formula & space group & case & method & remark & result \\
\hline
ZnSnPbSe3 & I4mm & - & r2SCAN+SOC & - & density of states N(E) averaged over approximately EF ± 0.2 eV 0.085 states/eV per atom \\
Al5Pt & P-3m1 & in the NiAl5 lattice & HSE06 hybrid DFT & - & density of states N(E) averaged over approximately EF ± 0.2 eV 0.282 states/eV per atom \\
GaLuSc6O & F-43m & in the Y6LuGaO lattice & DFT (PBEsol) & - & density of states N(E) averaged over approximately EF ± 0.2 eV 0.913 states/eV per atom \\
CdNi2Sc & Fm-3m & - & WC & - & density of states N(E) averaged over approximately EF ± 0.2 eV 0.721 states/eV per atom; average Fermi velocity 4.673 10⁵ m/s \\
Tm3PbGe & Pm-3m & - & r2SCAN meta-GGA & - & density of states N(E) averaged over approximately EF ± 0.2 eV 3.003 states/eV per atom; spin polarization near the Fermi level -95.25 %; maximum local spin moment 1.557 μ_B \\
ZrVCrN3 & P3m1 & -0.75% isotropic strain within the (0001) plane & OFR2 & doubtful & density of states N(E) averaged over approximately EF ± 0.2 eV 0.560 states/eV per atom; spin polarization near the Fermi level -31.66 %; maximum local spin moment 2.423 μ_B \\
Hf2S & P63/mmc & under uniaxial strain of -2.4% in the [1-100] direction & HSE12s+SOC & doubtful & density of states N(E) averaged over approximately EF ± 0.2 eV 0.388 states/eV per atom \\
Ru2Ir3Cr & Amm2 & under uniaxial strain of -1.5% in the [010] direction & r2SCAN meta-GGA & - & density of states N(E) averaged over approximately EF ± 0.2 eV 0.736 states/eV per atom; energy relative to the unstrained structure 5.909 meV atom⁻¹; uniaxial stress (tension positive) -9.196 GPa \\